Co4Pd4Zn in I4/mmm was studied in DFT (r2SCAN) (remark: the magnetic order is undecided), where its largest atomic moment equals 2.13 μB, its magnetisation equals 0.00 T, its size of the spin polarisation at Fermi level equals 0.00 % and its lead of parallel spins over the best other order equals 0.0 meV per magnetic atom.

Within DFT (r2SCAN), Ba5P3Zr2 in P21/c is found to have a largest atomic moment of 0.06 μB, a magnetisation of 0.00 T and a size of the spin polarisation at Fermi level of 0.00 %.

Within DFT (r2SCAN), CoLi2N in P-3m1 is found to have a largest atomic moment of 1.47 μB, a magnetisation of 0.00 T and a lead of parallel spins over the best other order of -234 meV per magnetic atom.

Mn2V3O8 in P63 was studied in r²SCAN+U, where its largest atomic moment equals 4.11 μB, its magnetisation equals 1.05 T and its lead of parallel spins over the best other order equals 2 meV per magnetic atom.

Within DFT (r2SCAN), CCuGe in P3 (remark: the magnetic order is undecided) is found to have a largest atomic moment of 0.22 μB, a magnetisation of 0.01 T and a size of the spin polarisation at Fermi level of 0.00 %.

BrSV in P21/m was studied in r²SCAN+rVV10 (remark: the magnetic order is undecided), where its largest atomic moment equals 1.72 μB, its magnetisation equals 0.35 T and its lead of parallel spins over the best other order equals 1 meV per magnetic atom.

Within r²SCAN+U, Cu2O5V in Pnnm is found to have a largest atomic moment of 0.67 μB.

As2Cu15O20 in P1 was studied in DFT (r2SCAN), where its largest atomic moment equals 0.61 μB, its magnetisation equals 0.00 T and its lead of parallel spins over the best other order equals -41 meV per magnetic atom.

Hf4N9Na2V3 in C2/m was studied in DFT (r2SCAN), where its largest atomic moment equals 1.30 μB, its magnetisation equals 0.00 T and its size of the spin polarisation at Fermi level equals 0.00 %.

Co6C9H14Se6 in Cm was studied in DFT (r2SCAN), where its largest atomic moment equals 1.92 μB and its magnetisation equals 0.00 T.

Within hybrid DFT (HSE06), Al6O16TaV3 in P1 (remark: the magnetic order is undecided) is found to have a largest atomic moment of 1.50 μB, a magnetisation of 0.08 T and a lead of parallel spins over the best other order of -4 meV per magnetic atom.

Within DFT (r2SCAN), Sc3RhB2 in Pmmm (remark: the magnetic order is undecided) is found to have a largest atomic moment of 0.68 μB, a magnetisation of 0.05 T and a size of the spin polarisation at Fermi level of 15 %.